Calculated properties

We ran r²SCAN on YTh2Pd2 [R-3] and found that its density is 9.84 g/cm³, its energy above competing phases is 80 meV/atom, its cohesive energy is 5.45 eV/atom and its states at Fermi level is 1.10 per eV per atom.

When sulvanite-type copper tantalum selenide [P$\bar{4}$3m] is calculated with r²SCAN, the density is 6.27 g/cm³, the energy above competing phases is -90 meV/atom and the cohesive energy is 4.32 eV/atom.

We ran r²SCAN on SrAuH [P4/nmm] and found that its density is 7.74 g/cm³ and its cohesive energy is 3.17 eV/atom.

We ran r²SCAN on ScNb$_{2}$As [Cmcm] and found that its density is 6.91 g/cm³, its energy above competing phases is 49 meV/atom and its states at Fermi level is 0.64 per eV per atom.